## orthorhombic Nb4O5 in Cmmm, element: Li
r2SCAN meta-GGA results
mean lithium binding energy at interstitial sites: 1.09 eV
average open-circuit voltage (OCV) for Li insertion: 1.09 V
ΔV/V_0 on Li insertion: 5.6 %
moles of Li atoms taken up per mole of host formula units: 2
energy above competing phases after full Li insertion: 146 meV atom⁻¹

## monoclinic Li3NbO4 in C2/m, element: Li
r2SCAN meta-GGA results
mean lithium binding energy at interstitial sites: -0.24 eV
average open-circuit voltage (OCV) for Li insertion: -0.24 V
ΔV/V_0 on Li insertion: 4.3 %
moles of Li atoms taken up per mole of host formula units: 0.5
energy above competing phases after full Li insertion: 71 meV atom⁻¹